* AgCaSn (C2): rev-vdW-DF2 theoretical energy gap 0.00 eV